Computed values

HfIn3 in I4/mmm by r²SCAN → mean Bader effective charge Q_B of Hf 1.13 e, mean Bader effective charge Q_B of In -0.38 e
YScMg3 in P-1 by r²SCAN → ρλ figure of merit along the worst transport axis 25.5 ×10⁻¹⁶ Ω m², charge-current spin polarization P_j -6 %
PdYCeSe3 in Cmcm, #63 by r²SCAN → electron effective mass 2.20 m0
K8AlSb4 in Fd-3m by r2SCAN+rVV10 → total spin moment (SOC included) 0.00 μB per formula unit
Cr2RbF12 in P1, #1 by r2SCAN+U+rVV10 → volume magnetization μ_0M 0.058 T, electron spin polarisation at ε_F 100 %
WTiSi in Pnma, #62 by r²SCAN → L* (CIELAB colour) 79, a* coordinate in CIELAB color space -2, CIELAB b* 4, C* 4
ordered BaSn2.5Ge0.5 in I4mm, #107 by r²SCAN → cell volume per atom 32.6 Å3/atom
VNiTl2F6 in Fm-3m, #225 by r2SCAN+U shifted to the HSE06 gap → direct optical absorption coefficient α at λ = 589 nm 0.00 per μm, ideal PCE at 0.5 μm absorber thickness (direct transitions only) 0.9 %